Calculated properties

bare α-Al2O3(0001), C atom (bonded to 3 H and N) of intact adsorbed HNEtMe, coverage 0.73 per nm²
functional: HSE06 ΔSCF on r2SCAN+rVV10 geometries
remark: not checked against measurements
core-level C 1s binding-energy shift (relative to C bonded to 3 H and N in gaseous HNEtMe): 0.22 eV

dehydrated a-SiO2 surface carrying free OH groups (1.4 per nm²) alongside strained, exposed Si atoms, C atom (bonded to 3 H and N; one of 6 alike) of intact adsorbed SiH(NMe2)3, coverage 0.69 per nm²
functional: HSE06 ΔSCF on r2SCAN+rVV10 geometries
remark: not checked against measurements; one small patch, and a learned potential made the glass; the surface is metastable, as it has a lower form; at best metastable, as a reacted form is lower
shift in carbon 1s binding energy from that of carbon bonded to 3 H and N in tris(dimethylamino)silane vapour: 0.94 eV

p(2×2) asymmetric-dimer reconstruction of clean Ge(100), C atom (bonded to H, O and 2 C) of intact adsorbed AlMe2(OiPr), coverage 0.78 per nm²
functional: r2SCAN ΔSCF on r2SCAN+rVV10 geometries
remark: not checked against measurements
C 1s core-level shift (CLS) referenced to the C atom with H, O and 2 C neighbors in gas-phase Al(CH3)2(OiPr): -0.64 eV
initial-state part of the C 1s shift (relative to C bonded to H, O and 2 C in gaseous AlMe2(OiPr)): 1.12 eV
final-state shift ΔE_f of the C 1s level relative to C bonded to H, O and 2 C in gaseous Me2Al(O-i-Pr): -1.76 eV

hydroxylated anatase TiO2(001), with 4.7 terminal OH per nm², C atom (in C7H20NSi, which has no bond to the surface; bonded to 3 H and Si; C-Si 1.85 Å; one of 2 alike) of reacted SiMe3(NEt2) (turned into C7H20NSi (with H from the slab, with no bond to the surface)), coverage 0.78 per nm²
functional: PBEsol ΔSCF on r2SCAN+rVV10 geometries
remark: not checked against measurements; the real surface's full reconstruction is left out; other products may be lower
core-level C 1s binding-energy shift (relative to C bonded to 3 H and Si in gaseous SiMe3(NEt2)): 0.56 eV

hydroxylated monoclinic HfO2(-111) surface (2.3 terminal OH/nm², 2.3 bridging OH/nm²), C atom (in a molecule with no bond to the surface; bonded to 3 C and Ru; one of 2 alike) of intact adsorbed Ru(EtCp)2, coverage 0.76 per nm²
functional: PBEsol ΔSCF on r2SCAN+rVV10 geometries
remark: not checked against measurements
core-level C 1s binding-energy shift (relative to C bonded to 3 C and Ru in gaseous Ru(EtCp)2): -0.27 eV

hydroxyl-terminated wurtzite ZnO(0001) with bridging OH at a surface density of 5.6 nm⁻², C atom (in C5H13InNO; bonded to 2 H, N and C) of the adsorbed product of the step O-InMe(dmp)* + H2O → O-In(OH)(dmp)* + CH4 (earlier: InMe2(dmp) binds at O-H and loses Me as CH4; dmp = 3-dimethylaminopropyl), coverage 0.92 per nm²
functional: HSE06 ΔSCF on r2SCAN+rVV10 geometries
remark: not checked against measurements; the slab has an unscreened polarization field; the product may have lower forms
core-level C 1s binding-energy shift (relative to C bonded to 2 H, N and C in gaseous InMe2(dmp)): -1.88 eV

bare Mo(110), C atom (in C2H6FSi; bonded to 3 H and Si, and to Mo of the surface) of reacted SiMe3F (split into C2H6FSi (on Mo) and CH3 (on Mo)), coverage 0.89 per nm²
functional: PBEsol ΔSCF on r2SCAN+rVV10 geometries
remark: not checked against measurements; other products may be lower
core-level C 1s binding-energy shift (relative to C bonded to 3 H and Si in gaseous SiMe3F, after adding the adsorbate-free surface's work function): -1.41 eV

OH- and H-passivated Si(100)-2×1 (one of each per dimer, OH lining one side of the row and H the other), C atom (in C4H12O4Ti; bonded to 3 H and O; C-O 1.42 Å) of reacted Ti(OMe)4 (turned into C4H13O5Ti (with OH from the slab, on Si)), coverage 0.85 per nm²
functional: r2SCAN ΔSCF on r2SCAN+rVV10 geometries
remark: not checked against measurements; the surface is metastable, as it has a lower form; other products may be lower
core-level C 1s binding-energy shift (relative to C bonded to 3 H and O in gaseous Ti(OMe)4): -1.29 eV
initial-state part of the C 1s shift (relative to C bonded to 3 H and O in gaseous Ti(OMe)4): -0.01 eV
final-state (screening) part of the C 1s shift (relative to C bonded to 3 H and O in gaseous Ti(OMe)4): -1.28 eV